Calculated properties

## UMoC2 in Pnma, no. 62, (001) surface plane, 11.0 Å thick film
LDA+SOC results
DOS within ~0.2 eV of E_F: 1.352 states/eV per atom

## Pd2AuSn4 in R-3m, (10-11) surface, 11.2 Å film
optPBE-vdW results
DOS within ~0.2 eV of E_F: 0.328 states/eV per atom

## TiSnSSe3 in Cm, no. 8, free-standing 2D crystal, N = 2 layers
r²SCAN results
DOS within ~0.2 eV of E_F: 0.194 states/eV per atom

## RuFeIr3, (001) film, about 10 Å thick (on the ordered crystal's own axes), with Co for the outermost Ir
r²SCAN results
remark: doubtful
DOS within ~0.2 eV of E_F: 0.991 states/eV per atom
spin polarization near E_F: -6.69 %
maximum local spin moment: 3.083 Bohr magnetons

## MnAu2Sn6 in Immm, no. 71, (001) surface plane, 7.1 Å thick film
GGA-PBEsol results
DOS within ~0.2 eV of E_F: 0.727 states/eV per atom
spin polarization near E_F: -29.58 %
maximum local spin moment: 2.637 Bohr magnetons

## Sr2PdAl in R3m, no. 160, (11-20) surface plane, 8.7 Å thick film
HSE03 results
remark: doubtful
DOS within ~0.2 eV of E_F: 0.858 states/eV per atom

## Zr2TiN2 in C2/m, no. 12
WC results
DOS within ~0.2 eV of E_F: 0.432 states/eV per atom

## Sn2Te3 in R-3m, no. 166
r2SCAN+rVV10+SOC results
DOS within ~0.2 eV of E_F: 0.471 states/eV per atom

## RuAgCu2 in P3m1
LDA results
DOS within ~0.2 eV of E_F: 0.831 states/eV per atom
average Fermi velocity: 4.053 10⁵ m/s
maximum local spin moment: 0.000 Bohr magnetons

## ordered Hf0.5Zr0.5B2 in P6/mmm, no. 191, (11-20) surface plane, 6.3 Å thick film
GGA-PBEsol results
DOS within ~0.2 eV of E_F: 0.404 states/eV per atom

## YPd5Al2 in I4/mmm, no. 139, (100) surface plane, 4.1 Å thick film
r²SCAN results
remark: doubtful
DOS within ~0.2 eV of E_F: 0.555 states/eV per atom

## BaSr3Pd in I4mm
r2SCAN+SOC results
DOS within ~0.2 eV of E_F: 0.664 states/eV per atom

## ScPd5Ag2, (100)-cut slab, t_film ≈ 8 Å, surface ∥ parent {110}_tet, Au replacing the outermost Ag
HSE results
DOS within ~0.2 eV of E_F: 0.291 states/eV per atom

## NbW2Mo in Immm, no. 71
HISS results
DOS within ~0.2 eV of E_F: 0.313 states/eV per atom
average Fermi velocity: 8.807 10⁵ m/s

## Ti5Mo in P-1, (001) surface, 19.8 Å film
HSE results
DOS within ~0.2 eV of E_F: 0.805 states/eV per atom

## GdSi, (010)-cut slab, thickness ≈ 8 Å, Ti substituted for the outermost Gd
GGA-PBEsol results
DOS within ~0.2 eV of E_F: 0.851 states/eV per atom
spin polarization near E_F: -7.15 %
maximum local spin moment: 7.015 Bohr magnetons

## Mg2HfZn3 in P4/mmm, no. 123, (101) surface plane, 12.0 Å thick film
HSE results
DOS within ~0.2 eV of E_F: 0.435 states/eV per atom

## WPt2, (010)-cut slab, thickness ≈ 8 Å, Ir substituted for the outermost Pt
MS0 results
DOS within ~0.2 eV of E_F: 1.129 states/eV per atom

## MgYTl in P-62m, no. 189, (10-10) surface plane, 19.4 Å thick film
r²SCAN results
DOS within ~0.2 eV of E_F: 0.441 states/eV per atom

## Ti4RhAg in P4/mmm, no. 123, (110) surface plane, 4.2 Å thick film
HSE results
DOS within ~0.2 eV of E_F: 0.983 states/eV per atom

## Pd4Al in P2_13, no. 198, (001) surface plane, 6.6 Å thick film
HSE results
DOS within ~0.2 eV of E_F: 0.295 states/eV per atom

## Pd2NiTe6 in C2/m, no. 12, (010) surface plane, 8.0 Å thick film
GGA-PBEsol results
DOS within ~0.2 eV of E_F: 0.504 states/eV per atom

## Ta5Mo4Co in P4/mmm, no. 123, (110) surface plane, 4.5 Å thick film
r²SCAN results
remark: doubtful
DOS within ~0.2 eV of E_F: 1.180 states/eV per atom

## Sc3MnNi2 in P4/mmm, no. 123, (110) surface plane, 6.6 Å thick film
r²SCAN results
DOS within ~0.2 eV of E_F: 0.805 states/eV per atom
spin polarization near E_F: -16.93 %
maximum local spin moment: 4.077 Bohr magnetons

## Pt2PdNi3 in P3m1, no. 156, (11-20) surface plane, 8.0 Å thick film
WC results
DOS within ~0.2 eV of E_F: 1.705 states/eV per atom
spin polarization near E_F: -62.59 %
maximum local spin moment: 0.954 Bohr magnetons

## TaMo3 in Fm-3m, no. 225, (110) surface plane, 8.9 Å thick film
HSE results
remark: doubtful
DOS within ~0.2 eV of E_F: 0.574 states/eV per atom

## SrCuGa2Al in I-4m2, no. 119, (100) surface plane, 4.2 Å thick film
r²SCAN results
DOS within ~0.2 eV of E_F: 0.536 states/eV per atom

## Eu2O2S in P-3m1, no. 164, (11-20) surface plane, 3.8 Å thick film
PBEsol+SOC results
DOS within ~0.2 eV of E_F: 1.603 states/eV per atom
maximum local spin moment: 6.080 Bohr magnetons
maximum absolute local orbital moment: 1.004 Bohr magnetons

## Fe2Sb3 in R-3c, no. 167
SCAN+rVV10 results
DOS within ~0.2 eV of E_F: 0.667 states/eV per atom
spin polarization near E_F: -28.29 %
maximum local spin moment: 1.476 Bohr magnetons

## Pt2Ag5, (100)-cut slab, approximately 9 Å thick, {310} in cubic notation, with mercury replacing the outermost silver
GGA-PBEsol results
remark: doubtful
DOS within ~0.2 eV of E_F: 0.448 states/eV per atom

## BaCo2Ga5 in Immm, (100) surface, 4.0 Å film
HSE results
DOS within ~0.2 eV of E_F: 0.453 states/eV per atom

## WTi2SiC4 in P3m1, no. 156
GGA-PBEsol results
DOS within ~0.2 eV of E_F: 0.324 states/eV per atom
G_Hill: 58.96 GPa
polycrystalline Young's modulus (Hill): 161.1 GPa
C11: 297.0 GPa
C12: 152.1 GPa
C13: 151.4 GPa